First-principles data

formula  symmetry  system  theory  remark  result
reaction CoCp(CO)2(g) + 2/3 Si3H8(g) → CoSi2(s) + 5/2 C2H2(g) + 2 CO(g) + 8/3 H2(g)  -  -  ωB97M-V with measured sublimation enthalpies and rev-vdW-DF2's formation energy of the solid  this method missed its lab check  change in enthalpy on reaction, ΔH, at 298 K 2.71 eV
reaction Si(CH3)3(N(C(CH3)(NCH3))(CH3))* → Me-amd* + Si(CH3)3* on Ir(111)  -  Me-amd: N,N'-dimethylacetamidinate  RPBE//rev-vdW-DF2  not checked against measurements  ΔE$_{r}$ (each adsorbed species calculated separately) -1.59 eV
Cu(111) with adsorbed CH$_{3}$CHO  -  -  optB88-vdW//rev-vdW-DF2  the same calculation in rev-vdW-DF2 missed its lab check  chemisorption or physisorption energy (negative if bound) -0.41 eV; formation energy E$_{f}$ with respect to gaseous CH$_{4}$, H$_{2}$O and H$_{2}$ 2.08 eV
(benzene)(1,3-cyclohexadiene)ruthenium adsorbed on W(110), with half a layer of O in threefold hollows (2×1)  -  coverage 0.88 per nm², intact  r2SCAN+rVV10  not checked against measurements; at best metastable, as a reacted form is lower in r2SCAN+rVV10  E$_{slab}$+ads − E$_{slab}$ − E$_{ads}$,free -0.89 eV
a-InGaZnO (In:Ga:Zn = 1:3:2)  -  Zn atom (bonded to 4 O at 1.89 to 2.01 Å), defect-free, quenched sample 5  r2SCAN with semicore states  such values missed their lab check; a learned potential made the glass  QCC C_Q for Zn-67 19.7 MHz
zinc blende SiGe  -  Fe interstitial, an ordered alloy, charge 0, spin 1, about Td symmetry, nucleus: Si with 4 Ge at 2.40 Å, 8.2 Å from the atom with the most spin, mean of 24 alike  PBEsol on HSE06 geometries  the isotropic part lacks core polarization  isotropic HFCC of ²⁹Si 1.10 MHz; ²⁹Si dipolar hyperfine coupling T (A∥ = a$_{iso}$ + 2T) -0.10 MHz
4H-SiC  P63mc  interstitial F  r2SCAN with HSE06 band edges  a lower state may be missing  upper limit of the stable charge-state range 1 e; lowest stable charge state -1 e
gas-phase reaction CH3C(O)OH + cyclo[CH2SiH2CH2SiH2] → CH3SiH2CH2SiH2OC(CH3)O  -  second reactant: a molecular model of a carbosilane ring of two Si; surface modeled: a low-k organosilicate  PBE0-D3(BJ)//ωB97X-D3(BJ)  not checked against measurements  reaction enthalpy ΔH$_{r}$ (298 K) -165.6 kJ mol⁻¹
amorphous InGaZnO4 of low density (4.75 g/cm³)  -  O atom (bonded to 2 In and 1 Ga; 2.67 Å from the defect) at interstitial H (charge -1; as H on metal; nearest metals In at 1.9 Å, In at 1.9 Å, Ga at 3.2 Å, Ga at 3.2 Å and Zn at 3.3 Å)  LAK on r2SCAN geometries  such values missed their lab check; a learned potential made the glass; usually not the lowest form at this charge; includes a lasting rearrangement of the glass  ¹⁷O C_Q 3.70 MHz
reaction of Ge(OH)$_{2}$F–OGe(OH)$_{3}$ (model compound for GeO$_{2}$) with HF and the H$_{3}$O⁺ ion that cleaves the Ge–O linkage in water  -  3 further explicit waters, etchant at 1 mol/L, its parts already together, associative path  ωB97M-V/SMD//B3LYP-D4  this method missed its lab check; no saddle was found, so a constrained structure stands in for it  G(TS3, Ge-O breaking) − ΣG(isolated reactants) at 25 °C 24.3 kJ mol⁻¹
the aqueous cleavage of the In-O bond of In(OH)2(H2O)-OZn(OH)(H2O)2 (a cluster model of an oxide of In, Ga, Zn or Sn, such as IGZO or ITO) by HF  -  3 further explicit waters, etchant at 1 mol/L, a path on which the metal first binds the new group  PBE0-D3(BJ)/SMD//B3LYP-D4  this method missed its lab check; the change with temperature is unreliable; the metal has fewer neighbors than in many solids, so may react far more easily than its film; the metal may hold too few waters; ωB97M-V's barriers on metals are below measured ones; forms with a further bridge, which can be much lower, were left out  common logarithm of the transition-state theory (TST) rate per bond per second in 1 molar etchant at 80 °C 7.8
β polymorph of Ga$_{2}$O$_{3}$ (C2/m) with 6.3×10²⁰ chlorine atoms per cm³ in place of 1.11% of its oxygen atoms  -  periodic array of neutral dopants, site beside 3 Ga (1 of them tetrahedral), at the undoped r2SCAN lattice, no spin-orbit coupling  TASK on r2SCAN geometries  the same calculation in HSE06 missed its lab check  E$_{F}$ − E$_{V}$ 4.811 eV; shift of the absorption edge to higher energy 0.760 eV; electron conductivity effective mass 0.406 m_0; unscreened plasma energy ħω_p 1.47 eV
a stack of MoSe2, WSe2 and WSe2 (bottom to top) in AbA BcB AbA stacking  -  sites lettered from the bottom, anions in capitals, strained to a common lattice  HSE06 on r2SCAN+rVV10 geometries  not checked against measurements  proportion of the conduction-band-edge state localised in layer 2 from the bottom 0.00 %; proportion of the conduction-band-edge state localised in layer 3 from the bottom 0.00 %
wurtzite ZnO  P63mc  Cu on Zn's site next to a vacancy of Zn, charge +1, spin 2, about C1 symmetry, nucleus: O with 1 Cu at 1.94 Å and 3 Zn at 1.94 to 2.01 Å, 1.94 Å from the atom with the most spin  DD-PBE0 on HSE06 geometries  the ground state is unsure; sensitive to the k-mesh  ¹⁷O isotropic hyperfine coupling constant -2.66 MHz; ¹⁷O axial hyperfine parameter b with A∥ = a + 2b 1.78 MHz; ¹⁷O NQCC 0.97 MHz; spin density integrated over the atom's Voronoi cell 0.077 electrons
Ru(0001)-(2×2)-O (0.25 ML, hcp sites) after adsorption of 15.9 F/nm²  -  1.01 nm² cell  r2SCAN+rVV10  a rebuilt layer, which a real surface needn't reach  mean Bader charge before the modification, lifted surface Ru bonded to 5 F of the added atoms -0.01 e; average Bader charge after modification on lifted surface Ru bonded to 5 added F 2.17 e
polar orthorhombic (Pca21) ZrO2 with Ti on 3.12% of the cation sites  -  stress-free, one quasi-random Zr31TiO64 cell, lowest unconstrained path found for polarization reversal in 32 formula units  r2SCAN+rVV10  not checked against measurements; its saddle is one of uniform reversal  ferroelectric switching barrier 35.8 meV per formula unit
aqueous oxidation of the Si-Si bond of SiF-Si across the dimer of a nine-atom cage cut from Si(100) and capped with H (a cluster model of silicon) by peracetic acid  -  3 further explicit waters, etchant at 1 mol/L, multistep oxidation  B3LYP-D4/C-PCM  this method missed its lab check  free energy difference at 25 °C between the two points that fix the ωB97M-V barrier (upper minus lower) 69.6 kJ mol⁻¹
isolated neutral Ti–Rh atom pair  -  lowest electronic state found  scalar-relativistic r2SCAN  -  energy gap between the two lowest electronic configurations found at 0.9 Å 0.76 eV; energy gap between the two lowest electronic configurations found at 1 Å 0.64 eV; energy gap between the two lowest electronic configurations found at 1.1 Å 0.43 eV; energy gap between the two lowest electronic configurations found at 1.2 Å 0.17 eV; energy gap between the two lowest electronic configurations found at 1.3 Å 0.14 eV; energy gap between the two lowest electronic configurations found at 1.4 Å 0.18 eV
gaseous Ir(CO)(PMe3)⁺  -  singlet, cation of: carbonyl(trimethylphosphine)iridium  ωB97X-D3(BJ)  -  stockholder (Hirshfeld) charge on Ir 0.25 e; Hirshfeld charge on the CO ligand 0.09 e; Hirshfeld charge on the trimethylphosphine ligand 0.66 e
O vacancy near an interface of the HfO$_{2}$/SiO$_{2}$/Si(001) stack  -  2.6 Å into the amorphous SiO2 from interface 3, the second interface of SiO2 with HfO2, at a site bonded to 1 Hf + 1 Si  HSE06  one site in one model; a metastable level; this method missed its lab check; includes rebonding  mass-weighted atomic displacement on charge capture or emission, ΔQ (+2/+1) 16.9 amu^½ Å
reaction Sc(cyclo[CCHCHCHCH])* → Sc* + cyclo[CCHCHCHCH]* on Al/Sc-terminated Al3Sc(111) precovered with 10.3 N per nm²  -  1.16 nm² cell  harmonic transition-state theory on rev-vdW-DF2  this method missed its lab check on clean surfaces' barriers; the surface itself rearranges; the barrier may be far too high, as the path may not begin at the reactant's lowest pose; the saddle has no imaginary mode on a rigid slab; the layer rearranges into a higher form than its reference, and a lower one may exist; may include a further rebuilding of the surface  log10 of the reverse reaction rate per site in s⁻¹ at unit coverages and 300 °C 1.4
β-Si$_{3}$N$_{4}$  -  Y at the Si position, net spin 2 μB at charge +1 and 1 μB at charge 0  HISS  it has rearranged away from the named sites; such values missed their lab check  vertical transition energy for radiative electron capture, initial charge state +1 4.82 eV; vertical excitation energy from the VBM to the defect level, initial charge state +1 1.80 eV
model structure 2 for the SiO$_{2}$-on-Si(001) system  -  Si atom (bonded to 1 H at 1.48 Å, 1 O at 1.62 Å and 2 Si at 2.30 to 2.31 Å; bonded to the added H; 2.3 Å into the Si from the interface) at a regular Si-Si bond with added H (charge 0; spin moment 1 μB; 1.8 Å into the Si from the interface) in a stack  HSE06 ΔSCF  atoms' shifts narrowly missed their lab check; one small model of the interface; the mean of any spin-split line; atoms move off their sites; the passivant doesn't stay bonded at the defect; the named bond stays whole, and another breaks; the frozen core made Si's shifts 12% too large in test molecules  ΔBE(Si 2p) vs. the interior mean of defect-free Si 0.67 eV
bare (110) face of NiAl  -  Cl atom (bonded to Ni and 2 Al of the surface) of reacted SiH3Cl (split into SiH3 (on Ni) and Cl (on Al and Ni)), coverage 1.08 per nm²  PBEsol ΔSCF on r2SCAN+rVV10 geometries  not checked against measurements; other products may be lower  Cl 2p3/2 core-electron binding energy shift (ΔCEBE) relative to Cl bound to Si in an isolated SiH$_{3}$Cl molecule once the adsorbate-free substrate's work function is added -2.68 eV
orthorhombic Si$_{2}$ON$_{2}$  Cmc2$_{1}$  Ge at the Si position  G0W0 from r2SCAN + r2SCAN relaxation energies  the host's gap may be too narrow; not converged with the cell's size; not checked against measurements  transition level (0/2-) above E$_{v}$ 5.94 eV
an isolated pair of neutral As and Br atoms  -  lowest electronic state found, spin-unrestricted  scalar-relativistic r2SCAN  -  twice the total spin projection (2S_z) at 0.6 Å 4; twice the total spin projection (2S_z) at 0.7 Å 2; twice the total spin projection (2S_z) at 0.8 Å 2; twice the total spin projection (2S_z) at 0.9 Å 2; twice the total spin projection (2S_z) at 1 Å 2; twice the total spin projection (2S_z) at 1.1 Å 2
gas-phase dissociation PtMe3(OH) → PtMe3 + OH  -  -  r2SCAN-D4//ωB97X-D3(BJ)  not checked against measurements  bond dissociation energy D_0 3.07 eV
SiCl(NH$_{3}$) → Si(NH$_{3}$) + Cl (gas phase)  -  -  PBE0-D3(BJ)//ωB97X-D3(BJ)  not checked against measurements  bond dissociation energy D_0 4.29 eV
AlAs  -  Sn at the As position  r2SCAN with HSE06 band edges  this method missed its lab check on levels  zero-phonon line energy E$_{ZPL}$ for capture of an electron by the defect with charge 0 1.18 eV; relaxation energy E$_{rel}$ (electron capture, initial charge 0) 0.30 eV; average phonon energy for electron capture in charge state 0 39 meV; lower bound to the Huang-Rhys S factor for electron capture at a centre in charge state 0 7.8; classical electron capture barrier for charge state 0 0.64 eV; PL FWHM (300 K, electron capture, initial charge 0) 0.32 eV
the gas-phase ion-pair formation e⁻ + SnH3(SiH3) → SnH3⁻ + SiH3⁺ + e⁻  -  -  ωB97M-V//ωB97X-D3(BJ)  not checked against measurements  0 K thermochemical threshold energy 8.97 eV
polar orthorhombic (Pca21) HfO2 with Al on 6.25% of the cation sites and Nb on 6.25% of the cation sites  -  stress-free, one quasi-random Hf28Al2Nb2O64 cell, single domain, axis 1 the long one and 3 along the polarization as counted from fluorite  r2SCAN  not checked against measurements  elastic constant C$_{44}$ 90 GPa; elastic constant C$_{55}$ 73 GPa; elastic constant C$_{66}$ 118 GPa
reaction W(N(CH3)2)* + H* → W* + HN(CH3)2* on Si-terminated tetragonal WSi2(112)  -  -  optB88-vdW//rev-vdW-DF2  this method puts whole depositions too far uphill  ΔE$_{r}$ (each adsorbed species calculated separately) 1.13 eV